* Co32IrB31 (Cm): r²SCAN computed band gap 0.00 eV
* BiZr7W16O64 (R3): HSE06 computed band gap 1.94 eV
* BiSn<sub>2</sub>Ga (I-42d): r²SCAN computed band gap 0.00 eV
* ZnCdCu<sub>4</sub>Ge<sub>2</sub>O<sub>8</sub> (P2/c): HSE06 computed band gap 1.81 eV